crystal, symmetry, system, functional, theoretical largest energy gap near the Fermi level [eV], theoretical E_LUMO − E_HOMO [eV], measured
LaAlO3, Imma, "Ge substituting for Al, 12.5% Ge", HSE, 4.861, 0.000, undoped LaAlO3 (phase not stated): band gap = 5.8 eV
Al3 As4 Ga3 P2, "Pmm2, orthorhombic", -, HSE, 2.033, 2.033, -
Al1 As1 Ga5 Sb5, "Pm, monoclinic", "B_{Ga} (site 5 of 5), site fraction 1/20", B3LYP+SOC, 0.671, 0.671, -
Ge7 Si5, "Pm, monoclinic", "Si_{Ge} (q = 0) (site 3 of 7), 24-atom host supercell", GLLB-SC, 0.822, 0.822, -